DFT results

* AlPd3 (space group Pm-3m): RPA@PBEsol (remark: doubtful: it includes the strain energy of another functional's geometry) enthalpy of formation -0.64 eV/atom
* CaZnAsI (space group R-3m, no. 166): SOGGA (remark: doubtful: it includes the strain energy of another functional's geometry) enthalpy of formation -1.04 eV/atom